Simulation summary

compound & case & method & remark & result \\
\hline
gas-phase reaction MoCl4 + NH3 → MoCl3(NH2) + HCl & - & PBE0-D3(BJ) & - & imaginary frequency of the transition state (absolute value) 437 1/cm; breaking N-H bond length in the transition state 1.633 Å; breaking Mo-Cl bond length in the transition state 2.740 Å; Cl-H distance of the forming bond at the TS 1.371 Å; Mo-N distance of the forming bond at the TS 1.989 Å \\
short-circuited Pt(001)/PbTiO3(001)/Pt(001) capacitor with a tetragonal P4mm film & 17 cation planes thick, ending in TiO2, at -2% biaxial strain, fcc Pt strained to fit the film, abrupt single-domain model & RPBE on r²SCAN+rVV10 geometries & the same calculation in r2SCAN+rVV10 missed its lab check; includes any change in the interface's bonding & electron barrier change ΔΦn upon polarization switching (away from the electrode minus toward it) -0.22 eV \\
amorphous InGaZnO4 of low density (5.24 g/cm³) & Zn atom (bonded to 4 O at 1.94 to 2.04 Å), defect-free, quenched sample 7 & r2SCAN meta-GGA & such values missed their lab check; a learned potential made the glass & nuclear quadrupole coupling constant C_Q of ⁶⁷Zn -8.7 MHz; asymmetry parameter η of the electric field gradient tensor 0.43 \\
InP & interstitial O (O_i) diffusion, path: the lowest for long-range travel, charge 0 & r2SCAN meta-GGA & - & diffusion barrier 2.26 eV \\